1. Mg$_2$Zn$_3$S$_4$Se in R3m: LDA formation energy -1.07 eV atom⁻¹
2. Sc$_2$TeS in R3m: r2SCAN length of lattice vector a 3.808 Å, length of lattice vector c 20.17 Å, ρ 4.907 g cm⁻³, mean nearest-neighbor separation 2.675 Å
3. TiNbSe$_4$ in P2/m, (001)-plane biaxial strain: -2%: r²SCAN+D3(BJ) density of states within about 0.2 eV of the Fermi energy 0.444 states/eV per atom, energy difference ΔE with respect to the unstrained lattice 8.223 meV/atom, average in-plane stress (tensile positive) -3.195 GPa
4. Ge2SSe2Sn2Te in Cm: PBEsol formation energy -0.28 eV atom⁻¹
5. RhPdZnAl in P4mm, +1.5% uniaxial strain along [110]: PET-MAD-S 1.6 (machine-learned potential) lowest Γ-point phonon frequency excluding acoustic modes (imaginary reported as negative) 113.9 cm-1
6. Ga5P4Sb in I-4, on the lattice of In5P4Sb: HSE06 calculated band gap 0.32 eV
7. NbAl in P2$_1$3: PBEsol+DMFT largest persistent d-electron local moment in the paramagnet 0.116 μ_B, maximum equal-time d-shell moment 1.766 μ_B, mass enhancement m*/m 1.102
8. Be$_2$SSe in P$\bar{4}$m2: PBEsol0 calculated band gap 4.00 eV
9. AgAuAl$_2$O$_4$ in P$\bar{6}$m2: LDA electron band mass 0.54 m_0
10. MgAl2HfO6 in R3: r2SCAN lowest Γ-point phonon frequency excluding acoustic modes (imaginary reported as negative) 200.4 cm-1
11. Y$_2$ZnSi$_2$ in Immm: HSE06 calculated band gap 0.00 eV
12. Sn$_2$PbSiO$_8$ in Cmmm: PBEsol formation energy -1.74 eV atom⁻¹